Simulation summary

C<sub>8</sub>H<sub>22</sub>Br<sub>2</sub>Si<sub>3</sub> (No. 15) by r2SCAN+rVV10 -> mean Bader effective charge Q<sub>B</sub> of Si 1.94 e, mean Bader effective charge Q<sub>B</sub> of C -0.77 e, mean Bader effective charge Q<sub>B</sub> of H 0.03 e, mean Bader effective charge Q<sub>B</sub> of Br -0.19 e
Ba2LuCmO6 (Fm-3m) by DFT (r2SCAN) -> mean Bader effective charge Q<sub>B</sub> of Ba 1.59 e, mean Bader effective charge Q<sub>B</sub> of Lu 2.18 e, Bader partial charge averaged over Cm sites 2.31 e, mean Bader effective charge Q<sub>B</sub> of O -1.28 e
Ba2Mg6AgAl (R-3m) by DFT (r2SCAN) -> mean Bader effective charge Q<sub>B</sub> of Ba 1.11 e, mean Bader effective charge Q<sub>B</sub> of Mg 0.96 e, mean Bader effective charge Q<sub>B</sub> of Ag -4.05 e, mean Bader effective charge Q<sub>B</sub> of Al -3.93 e
Ba3 Ga3 Pt1 (No. 12) by DFT (r2SCAN) -> mean Bader effective charge Q<sub>B</sub> of Ba 1.13 e, mean Bader effective charge Q<sub>B</sub> of Pt -1.48 e, mean Bader effective charge Q<sub>B</sub> of Ga -0.64 e
Cu2 Pd3 Sc2 (No. 12) by DFT (r2SCAN) -> mean Bader effective charge Q<sub>B</sub> of Sc 1.59 e, mean Bader effective charge Q<sub>B</sub> of Pd -0.75 e, mean Bader effective charge Q<sub>B</sub> of Cu -0.46 e
Rb3V2Cl2F5 (I4/mmm) by r2SCAN+U -> mean Bader effective charge Q<sub>B</sub> of Rb 0.87 e, mean Bader effective charge Q<sub>B</sub> of V 1.60 e, mean Bader effective charge Q<sub>B</sub> of Cl -0.80 e, mean Bader effective charge Q<sub>B</sub> of F -0.84 e
Au1 O1 Ti2 Zr1 (No. 123) by DFT (r2SCAN) -> mean Bader effective charge Q<sub>B</sub> of Zr 1.56 e, mean Bader effective charge Q<sub>B</sub> of Ti 1.19 e, mean Bader effective charge Q<sub>B</sub> of Au -2.37 e, mean Bader effective charge Q<sub>B</sub> of O -1.57 e
Ag5 Te4 (No. 87) by DFT (r2SCAN) -> mean Bader effective charge Q<sub>B</sub> of Ag 0.17 e, mean Bader effective charge Q<sub>B</sub> of Te -0.21 e
Al2 Sn7 Sr5 (No. 12) by DFT (r2SCAN) -> mean Bader effective charge Q<sub>B</sub> of Sr 1.36 e, mean Bader effective charge Q<sub>B</sub> of Al 0.81 e, mean Bader effective charge Q<sub>B</sub> of Sn -1.20 e
As1 Cl6 Pb1 Rb1 (No. 149) by r2SCAN+rVV10 -> mean Bader effective charge Q<sub>B</sub> of Rb 0.88 e, mean Bader effective charge Q<sub>B</sub> of Pb 1.34 e, mean Bader effective charge Q<sub>B</sub> of As 1.38 e, mean Bader effective charge Q<sub>B</sub> of Cl -0.60 e
In1 Sn2 Y1 (No. 139) by DFT (r2SCAN) -> mean Bader effective charge Q<sub>B</sub> of Y 1.49 e, mean Bader effective charge Q<sub>B</sub> of In -0.28 e, mean Bader effective charge Q<sub>B</sub> of Sn -0.61 e
Ag1 Au1 Zn1 (No. 8) by DFT (r2SCAN) -> mean Bader effective charge Q<sub>B</sub> of Ag 0.02 e, mean Bader effective charge Q<sub>B</sub> of Au -0.54 e, mean Bader effective charge Q<sub>B</sub> of Zn 0.52 e